Computed values

aluminum nitride, point defect Ni_Al, total spin moment of 3 μB in the 0 charge state and 2 μB in the -1 charge state / r2SCAN (remark: such values missed their lab check) / reorganisation energy λ for q = 0, starting at the q = -1 equilibrium geometry: 0.58 eV / mean number of phonons emitted (Huang–Rhys factor) on relaxing in charge state 0 from the charge -1 geometry: 7.4 / effective vibrational energy ħΩ of the charge 0 state along the 0/-1 configuration coordinate: 68 meV / reorganisation energy λ for q = -1, starting at the q = 0 equilibrium geometry: 0.61 eV / mean number of phonons emitted (Huang–Rhys factor) on relaxing in charge state -1 from the charge 0 geometry: 7.7 / effective vibrational energy ħΩ of the charge -1 state along the 0/-1 configuration coordinate: 68 meV
β-silicon nitride, Ge_Si-v_N associate, N site, CN = 3 (Si), d_avg = 1.74 Å, M = 1 μB (q = -2), 0 μB (q = -3), metastable at q = -3 / r2SCAN (remark: such values missed their lab check) / reorganisation energy λ for q = -2, starting at the q = -3 equilibrium geometry: 1.04 eV / mean number of phonons emitted (Huang–Rhys factor) on relaxing in charge state -2 from the charge -3 geometry: 26 / effective vibrational energy ħΩ of the charge -2 state along the -2/-3 configuration coordinate: 34 meV / reorganisation energy λ for q = -3, starting at the q = -2 equilibrium geometry: 0.93 eV / mean number of phonons emitted (Huang–Rhys factor) on relaxing in charge state -3 from the charge -2 geometry: 26 / effective vibrational energy ħΩ of the charge -3 state along the -2/-3 configuration coordinate: 30 meV
monoclinic HfO2 [P21/c], Co on Hf's site, net spin 3 μB at charge +2 and 2 μB at charge +1, in a metastable form at charge +2 / HISS (remark: the same atoms are lower as another defect; the spin is unsure; from an extrapolated curve; such values missed their lab check) / reorganisation energy λ for q = +2, starting at the q = +1 equilibrium geometry: 1.30 eV / mean number of phonons emitted (Huang–Rhys factor) on relaxing in charge state +2 from the charge +1 geometry: 42
alpha-quartz silica [P3₂21, No. 154], point defect Nᵢ, overall spin moment 1 μB when the defect charge is -2, 0 μB when it is -3, metastable arrangement when it is -3 / DD-r2SCAN (remark: one charge is never the lowest (negative U); an unsure charge correction; such values missed their lab check) / reorganisation energy λ for q = -2, starting at the q = -3 equilibrium geometry: 2.30 eV / reorganisation energy λ for q = -3, starting at the q = -2 equilibrium geometry: 2.21 eV
silicon, Pd_Si-Hᵢ associate, total spin moment of 0 μB in the +1 charge state and 1 μB in the 0 charge state / DD-r2SCAN (remark: such values missed their lab check) / reorganisation energy λ for q = +1, starting at the q = 0 equilibrium geometry: 0.13 eV / mean number of phonons emitted (Huang–Rhys factor) on relaxing in charge state +1 from the charge 0 geometry: 7.3 / effective vibrational energy ħΩ of the charge +1 state along the +1/0 configuration coordinate: 18 meV / reorganisation energy λ for q = 0, starting at the q = +1 equilibrium geometry: 0.11 eV / mean number of phonons emitted (Huang–Rhys factor) on relaxing in charge state 0 from the charge +1 geometry: 7.1 / effective vibrational energy ħΩ of the charge 0 state along the +1/0 configuration coordinate: 16 meV
germanium, Sn_Ge-Hᵢ associate, total spin moment of 1 μB in the 0 charge state and 0 μB in the -1 charge state / HSE06 (remark: one charge is never the lowest (negative U); such values missed their lab check) / reorganisation energy λ for q = 0, starting at the q = -1 equilibrium geometry: 0.10 eV / mean number of phonons emitted (Huang–Rhys factor) on relaxing in charge state 0 from the charge -1 geometry: 8.1 / effective vibrational energy ħΩ of the charge 0 state along the 0/-1 configuration coordinate: 12 meV / reorganisation energy λ for q = -1, starting at the q = 0 equilibrium geometry: 0.11 eV / mean number of phonons emitted (Huang–Rhys factor) on relaxing in charge state -1 from the charge 0 geometry: 8.7 / effective vibrational energy ħΩ of the charge -1 state along the 0/-1 configuration coordinate: 13 meV
ordered Hf₀.₅Zr₀.₅O₂ [Pc, No. 7], point defect Cu_Hf, total spin moment of 2 μB in the -1 charge state and 1 μB in the -2 charge state / HSE06 (remark: such values missed their lab check) / reorganisation energy λ for q = -1, starting at the q = -2 equilibrium geometry: 0.94 eV / mean number of phonons emitted (Huang–Rhys factor) on relaxing in charge state -1 from the charge -2 geometry: 19 / effective vibrational energy ħΩ of the charge -1 state along the -1/-2 configuration coordinate: 43 meV / reorganisation energy λ for q = -2, starting at the q = -1 equilibrium geometry: 1.00 eV / mean number of phonons emitted (Huang–Rhys factor) on relaxing in charge state -2 from the charge -1 geometry: 23 / effective vibrational energy ħΩ of the charge -2 state along the -1/-2 configuration coordinate: 37 meV
Si2N2O [Cmc21], Zn on Si's site, net spin 3 μB at charge +1 and 2 μB at charge 0, in a metastable form at charge 0 / HSE06 (remark: the spin is unsure; such values missed their lab check) / reorganisation energy λ for q = +1, starting at the q = 0 equilibrium geometry: 0.77 eV / mean number of phonons emitted (Huang–Rhys factor) on relaxing in charge state +1 from the charge 0 geometry: 11 / effective vibrational energy ħΩ of the charge +1 state along the +1/0 configuration coordinate: 57 meV / reorganisation energy λ for q = 0, starting at the q = +1 equilibrium geometry: 0.80 eV / mean number of phonons emitted (Huang–Rhys factor) on relaxing in charge state 0 from the charge +1 geometry: 11 / effective vibrational energy ħΩ of the charge 0 state along the +1/0 configuration coordinate: 64 meV